Calculations on the BeTe(001)/TiN interface with r2SCAN with HSE06 band edges (remark: this method failed a lab check: a barrier's change between two contacts on one III–V crystal; this method failed a lab check: a barrier's change between two nitrides or other such compounds on Si or Ge) yield a Schottky barrier height for electrons of 1.99 eV and a Schottky barrier height for holes of 0.416 eV.